Calculated properties

GaZr3Hf2 (space group P4/mmm, tetragonal)
functional: PBEsol
V/N: 20.8 Å³/atom